Within r2SCAN meta-GGA, an O atom (bonded to 1 In and 2 Ga; 2.63 Å from the defect) at interstitial H (charge -1; as a hydroxyl; nearest metals Ga at 2.5 Å, Ga at 2.5 Å, Ga at 2.5 Å, Ga at 2.6 Å and In at 2.8 Å) in amorphous In-Ga oxide (In:Ga = 1:2) (remark: not checked against measurements; a learned potential made the glass; metals trap two of the electrons, and in HSE06 such forms are almost never as stable as charge +1; includes a lasting rearrangement of the glass; without the cell's charged background, about 0.2 eV higher per unit of positive charge; with the core hole its sign may differ) is found to have an O 1s BE shift (initial state only) vs. mean O BE of the defect-free film of -0.71 eV and an O 1s BE shift (initial state only, same atom, defective minus pristine) of -0.22 eV.
Within r2SCAN meta-GGA, an O atom (bonded to 1 In, 1 Ga and 1 Zn; 3.52 Å from the defect) at interstitial H (charge -1; as a hydroxyl; nearest metals Ga at 2.4 Å, In at 2.5 Å, In at 2.8 Å, In at 3.0 Å and In at 3.6 Å) in amorphous oxide with a metal composition of In:Ga:Zn = 3:2:1 (remark: not checked against measurements; a learned potential made the glass; it may ionize in a larger cell; metals trap two of the electrons, and in HSE06 such forms are almost never as stable as charge +1; without the cell's charged background, about 0.2 eV higher per unit of positive charge; with the core hole its sign may differ) is found to have an O 1s BE shift (initial state only) vs. mean O BE of the defect-free film of -0.03 eV and an O 1s BE shift (initial state only, same atom, defective minus pristine) of 0.04 eV.
An O atom (bonded to 2 In, 1 Ga and 1 Zn; 2.60 Å from the defect) at an O vacancy (charge +2; the missing O was bonded to 3 In and 1 Ga; nearest metals In at 2.2 Å, In at 2.3 Å, Ga at 2.4 Å, In at 2.5 Å and In at 3.3 Å) in amorphous In-Ga-Zn oxide (In:Ga:Zn = 2:1:1) was studied in r2SCAN meta-GGA (remark: not checked against measurements; a learned potential made the glass; without the cell's charged background, about 0.2 eV higher per unit of positive charge; with the core hole its sign may differ), where its O 1s BE shift (initial state only) vs. mean O BE of the defect-free film equals 0.47 eV and its O 1s BE shift (initial state only, same atom, defective minus pristine) equals 0.50 eV.
An O atom (neighbours Ga at 1.83 Å (which has 5 O), Ga at 1.89 Å (5 O), Zn at 1.98 Å (4 O); 2.36 Å from the defect) at an O vacancy with one H 2.3 Å away (charge -1; as H on metal; the missing O was bonded to 1 In, 2 Ga and 1 Zn; the metals nearest to the vacant site are Ga at 1.6 Å, In at 1.7 Å, Ga at 2.5 Å, Zn at 2.6 Å and In at 3.7 Å) in amorphous oxide with a metal composition of In:Ga:Zn = 1:2:1 was studied in r2SCAN meta-GGA (remark: not checked against measurements; a learned potential made the glass; metals trap two of the electrons, and in HSE06 such forms are almost never as stable as charge +1; without the cell's charged background, about 0.2 eV higher per unit of positive charge; with the core hole its sign may differ), where its O 1s BE shift (initial state only) vs. mean O BE of the defect-free film equals -0.49 eV and its O 1s BE shift (initial state only, same atom, defective minus pristine) equals -0.71 eV.
An O atom (bonded to 1 Ga and 2 Zn; 3.21 Å from the defect) (the lower in shift of 2 such) at two interstitial H from a split H2 (charge 0; as one H on metal and a hydroxyl; the metals nearest to either H are Zn at 1.7 Å, Zn at 1.7 Å, Zn at 2.3 Å, Ga at 2.4 Å and Ga at 2.6 Å) in amorphous InGaZnO4 of low density (5.53 g/cm³) was studied in r2SCAN meta-GGA (remark: not checked against measurements; a learned potential made the glass; with the core hole its sign may differ), where its O 1s BE shift (initial state only) vs. mean O BE of the defect-free film equals -0.29 eV and its O 1s BE shift (initial state only, same atom, defective minus pristine) equals 0.31 eV.
Within r2SCAN meta-GGA, an O atom (bonded to 3 Ga; 3.17 Å from the defect) at an O vacancy holding one H (charge -1; as H on metal; the missing O was bonded to 2 Ga and 1 Zn; nearest metals Ga at 1.5 Å, Ga at 1.7 Å, Zn at 2.3 Å, Ga at 3.2 Å and Ga at 3.3 Å) in amorphous In-Ga-Zn oxide (In:Ga:Zn = 1:3:2) (remark: not checked against measurements; a learned potential made the glass; metals trap two of the electrons, and in HSE06 such forms are almost never as stable as charge +1; without the cell's charged background, about 0.2 eV higher per unit of positive charge; with the core hole its sign may differ) is found to have an O 1s BE shift (initial state only) vs. mean O BE of the defect-free film of -0.12 eV and an O 1s BE shift (initial state only, same atom, defective minus pristine) of -0.09 eV.
An O atom (bonded to 4 In; 3.72 Å from the defect) at two interstitial H from a split H2 (charge 0; as one H on metal and a hydroxyl; the metals nearest to either H are Zn at 1.6 Å, Zn at 1.7 Å, In at 2.6 Å, Zn at 2.6 Å and In at 2.6 Å) in In-Zn-O in the amorphous phase (In:Zn at. ratio 2:1) was studied in r2SCAN meta-GGA (remark: not checked against measurements; a learned potential made the glass; with the core hole its sign may differ), where its O 1s BE shift (initial state only) vs. mean O BE of the defect-free film equals 0.10 eV and its O 1s BE shift (initial state only, same atom, defective minus pristine) equals 0.12 eV.
An O atom (bonded to 2 In and 2 Ga; 3.86 Å from the defect) at interstitial H (charge +1; as a hydroxyl; nearest metals Ga at 2.4 Å, Zn at 2.4 Å, Ga at 2.9 Å, Zn at 3.0 Å and In at 3.3 Å) in amorphous oxide with a metal composition of In:Ga:Zn = 2:1:2 was studied in r2SCAN meta-GGA (remark: not checked against measurements; a learned potential made the glass; without the cell's charged background, about 0.2 eV higher per unit of positive charge; with the core hole its sign may differ), where its O 1s BE shift (initial state only) vs. mean O BE of the defect-free film equals 0.71 eV and its O 1s BE shift (initial state only, same atom, defective minus pristine) equals -0.08 eV.
Within r2SCAN meta-GGA, an O atom (bonded to 1 In, 1 Ga and 2 Zn; to 1 In and 3 Zn without the defect; 3.43 Å from the defect) at an O vacancy (charge 0; the missing O was bonded to 4 Zn; nearest metals Zn at 1.6 Å, Zn at 1.6 Å, Zn at 1.7 Å, Zn at 2.1 Å and Ga at 3.5 Å) in amorphous oxide with a metal composition of In:Ga:Zn = 5:1:6 (remark: not checked against measurements; a learned potential made the glass; with the core hole its sign may differ) is found to have an O 1s BE shift (initial state only) vs. mean O BE of the defect-free film of -0.46 eV and an O 1s BE shift (initial state only, same atom, defective minus pristine) of 0.16 eV.
Within r2SCAN meta-GGA, an O atom (of a hydroxyl; neighbours Zn at 1.98 Å (which has 4 O), Zn at 2.12 Å (4 O), Zn at 2.25 Å (3 O); H at 0.994 Å; 0.99 Å from the defect) at interstitial H (charge -1; as a hydroxyl; nearest metals Zn at 2.5 Å, Zn at 2.5 Å, Zn at 2.8 Å, Zn at 2.9 Å and Ga at 3.0 Å) in Ga-Zn-O in the amorphous phase (Ga:Zn at. ratio 1:5) (remark: not checked against measurements; a learned potential made the glass; metals trap two of the electrons, and in HSE06 such forms are almost never as stable as charge +1; includes a lasting rearrangement of the glass; without the cell's charged background, about 0.2 eV higher per unit of positive charge; with the core hole its sign may differ) is found to have an O 1s BE shift (initial state only) vs. mean O BE of the defect-free film of 1.14 eV and an O 1s BE shift (initial state only, same atom, defective minus pristine) of 1.55 eV.
An O atom (bonded to 3 In and 1 Ga; 3.68 Å from the defect) at interstitial H (charge -1; as a hydroxyl; nearest metals In at 2.5 Å, In at 2.7 Å, In at 2.8 Å, Ga at 2.8 Å and Ga at 2.9 Å) in amorphous oxide with a metal composition of In:Ga:Zn = 10:1:1 was studied in r2SCAN meta-GGA (remark: not checked against measurements; a learned potential made the glass; it may ionize in a larger cell; metals trap two of the electrons, and in HSE06 such forms are almost never as stable as charge +1; without the cell's charged background, about 0.2 eV higher per unit of positive charge; with the core hole its sign may differ), where its O 1s BE shift (initial state only) vs. mean O BE of the defect-free film equals 0.02 eV and its O 1s BE shift (initial state only, same atom, defective minus pristine) equals -0.28 eV.
Within r2SCAN meta-GGA, an O atom (bonded to 4 Zn; 3.94 Å from the defect) at an O vacancy holding one H (charge +1; as H on metal; the missing O was bonded to 4 Zn; nearest metals Zn at 1.9 Å, Zn at 2.0 Å, Zn at 2.0 Å, Zn at 3.0 Å and Zn at 3.5 Å) in In-Zn-O in the amorphous phase (In:Zn at. ratio 1:3) (remark: not checked against measurements; a learned potential made the glass; without the cell's charged background, about 0.2 eV higher per unit of positive charge; with the core hole its sign may differ) is found to have an O 1s BE shift (initial state only) vs. mean O BE of the defect-free film of 0.15 eV and an O 1s BE shift (initial state only, same atom, defective minus pristine) of 0.14 eV.
Within r2SCAN meta-GGA, an O atom (bonded to 1 In and 2 Ga; 3.44 Å from the defect) at interstitial H (charge +1; as a hydroxyl; nearest metals In at 2.6 Å, In at 2.8 Å, In at 2.8 Å, Ga at 3.3 Å and In at 3.6 Å) in In-Ga-O in the amorphous phase (In:Ga at. ratio 2:1) (remark: not checked against measurements; a learned potential made the glass; without the cell's charged background, about 0.2 eV higher per unit of positive charge; with the core hole its sign may differ) is found to have an O 1s BE shift (initial state only) vs. mean O BE of the defect-free film of -0.43 eV and an O 1s BE shift (initial state only, same atom, defective minus pristine) of -0.32 eV.
Within r2SCAN meta-GGA, an O atom (neighbours Zn at 1.88 Å (which has 4 O), Zn at 2.00 Å (4 O), In at 2.03 Å (5 O); 2.5 Å from the defect) at interstitial H (charge -1; as H on metal; nearest metals Zn at 1.7 Å, Zn at 1.7 Å, Zn at 2.1 Å, Zn at 2.6 Å and In at 3.1 Å) in In-Zn-O in the amorphous phase (In:Zn at. ratio 1:5) (remark: not checked against measurements; a learned potential made the glass; usually not the lowest form at this charge; without the cell's charged background, about 0.2 eV higher per unit of positive charge; with the core hole its sign may differ) is found to have an O 1s BE shift (initial state only) vs. mean O BE of the defect-free film of -0.93 eV and an O 1s BE shift (initial state only, same atom, defective minus pristine) of -0.93 eV.
An O atom (bonded to 2 Ga and 1 Zn; 3.69 Å from the defect) at an O vacancy holding two H (charge +2; as one H on metal and a hydroxyl; the missing O was bonded to 4 Zn; nearest metals Zn at 1.8 Å, Zn at 2.1 Å, Zn at 2.7 Å, Zn at 2.9 Å and Ga at 3.5 Å) in amorphous oxide with a metal composition of In:Ga:Zn = 1:3:6 was studied in r2SCAN meta-GGA (remark: not checked against measurements; a learned potential made the glass; without the cell's charged background, about 0.2 eV higher per unit of positive charge; with the core hole its sign may differ), where its O 1s BE shift (initial state only) vs. mean O BE of the defect-free film equals 0.08 eV and its O 1s BE shift (initial state only, same atom, defective minus pristine) equals -0.03 eV.
Within r2SCAN meta-GGA, an O atom (bonded to 1 In and 3 Zn; 3.95 Å from the defect) at interstitial H (charge -1; as a hydroxyl; nearest metals Zn at 2.7 Å, In at 2.7 Å, Zn at 2.8 Å, Zn at 3.1 Å and Zn at 3.1 Å) in In-Zn-O in the amorphous phase (In:Zn at. ratio 1:2) (remark: not checked against measurements; a learned potential made the glass; it may ionize in a larger cell; metals trap two of the electrons, and in HSE06 such forms are almost never as stable as charge +1; includes a lasting rearrangement of the glass; without the cell's charged background, about 0.2 eV higher per unit of positive charge; with the core hole its sign may differ) is found to have an O 1s BE shift (initial state only) vs. mean O BE of the defect-free film of 0.23 eV and an O 1s BE shift (initial state only, same atom, defective minus pristine) of -0.23 eV.